Computed values

According to r²SCAN molecular dynamics, one impact of a neutral 30 eV Ar atom on graphite(0001) surface (incident along the normal, aimed at a point 0.1 Å from the highest C atom, on a line that passes 0.10 Å from C at the top and 1.36 Å from C at the top, slab at 0 K) (remark: one trajectory, not a mean) has a greatest depth of the Ar (below the host's highest atom, negative above it) of -0.63 Å, a closest approach of the projectile to any C atom of 1.45 Å and a greatest recoil energy of any of the slab's C atoms of 4.60 eV.